Calculated properties

Task: estimate the r²SCAN+U result for a substitutionally disordered alloy of Co₀.₅Zn₀.₅PtF₆ in R-3, #148.
Answer: alloy formation energy relative to the end members 0.1 meV atom⁻¹, interaction parameter Ω 0.003 eV per shared site, total spin moment per atom 0.19 μB/atom, calculated density 6.26 g/cc and (V − V_Vegard)/V_Vegard 0.0 %

Task: estimate the r²SCAN with HSE06 band edges result for a vacancy on the lithium sublattice (VLi) in Na3As-type trilithium phosphide (4f site at (1/3, 2/3, 0.58), at the chemical potential limit minimizing the defect formation energy).
Answer: defect formation energy E^f for a mid-gap Fermi level 0.68 eV

Q: What does HSE06 give for the (001) surface of C4H6DyFO6 in C2/m (ending in half a plane of F over 2 H, from the bulk band edges) (remark: 4f levels left out)?
A: The electron affinity χ is 2.1 eV.

Task: estimate the r2SCAN result for Ga1 N4 P1 Zn2 (001) in I-4, #82 (terminated by Zn (out of ZnGa), with 2 N beneath and, on the other side, terminated by Ga (out of ZnGa), with 2 N beneath).
Answer: γ_avg 2.98 J m⁻² and isotropic part of the mean tensile surface stress 0.1 N/m

Task: estimate the r²SCAN+rVV10 result for a neutral O vacancy in KAlH4P4O14 in P-1 (site 2i at 0.31 0.78 0.34, O-rich).
Answer: ΔE_f without atomic relaxation 6.11 eV and change in total magnetization 0.0 μ_B

Q: What does HSE06 give for interstitial hydrogen diffusion in calcium difluoride (CaF₂) (fluorite-type, singly positive) (remark: this method missed its lab check)?
A: The energy barrier for migration in three dimensions is 0.52 eV.

Task: estimate the r²SCAN+rVV10 with HSE06 band edges result for hydrogen at an interstitial site (Hᵢ) in wurtzite-stannite Ag₂HgSnSe₄ (optimal growth conditions for forming the defect).
Answer: formation energy (charge +1, Fermi level at VBM) 0.75 eV, formation energy (charge 0, Fermi level at VBM) 1.17 eV and formation energy (charge -1, Fermi level at VBM) 2.14 eV

Q: What does r²SCAN with HSE06 band edges give for copper at an interstitial site (Cuᵢ) in rutile zinc difluoride in P4₂/mnm, #136?
A: The spectral width of the emission at T = 300 K (e⁻ capture, initial q = +2) is 0.81 eV.